{"compound": "[Ru(C2H8N2)2(OH)(H2O)]²⁺ in aqueous solution", "system": "octahedral, doublet, ligand bound by 4 amine N; ligand, in any protonation state: ethylenediamine", "method": "ωB97M-V/SMD//B3LYP-D4 with no outer waters", "IAO charge on Ru [e]": 1.18, "mean intrinsic atomic orbital charge per ethylenediamine ligand [e]": 0.56, "hydroxide ligand IAO charge [e]": -0.49, "q_IAO(H2O ligand) [e]": 0.18, "IAO charge on the most positive H [e]": 0.443, "Ru atomic spin density": 0.90}